| formula | symmetry | case | theory | work function [eV] |
|---|---|---|---|---|
| (001)-oriented NbCuTe2 surface | P21/m | t_film = 13.8 Å | DFT-PBEsol | 4.2 |
| Ca2Al3 | Fdd2 | (100) surface, 7.6 Å film | DFT-PBEsol | 3.1 |